Computed values

Calculations on Ag_Ti in Al3Ti(110) (Al-terminated, site depth 1.3 Å) (relaxed Ag position: off-site) with rev-vdW-DF2 yield a perpendicular height of silver measured from the outermost atoms of the clean surface of -0.08 Å, a distance of Ag from the ideal lattice position of 1.17 Å, a nearest-neighbor Ag–Al distance of 2.69 Å, a net charge on silver (Bader partitioning) of -1.07 e and a maximal displacement magnitude among host atoms of 0.21 Å.